Simulation summary

When HCOOH on Ru(10-15) precovered with 1.8 ethylbenzene molecules per nm² (1.69 nm² cell, PhEt: ethylbenzene) is calculated with rev-vdW-DF2 (remark: an adsorbed state may be short-lived), the shortest O-Ru distance (adsorbate O, surface Ru) is 2.02 Å, the shortest C-Ru distance (adsorbate C, surface Ru) is 2.11 Å, the longest O–C bond in the adsorbed species is 1.45 Å, the intramolecular C–H bond length of the adsorbed species is 1.10 Å and the intramolecular O–H bond length of the adsorbed species is 0.98 Å.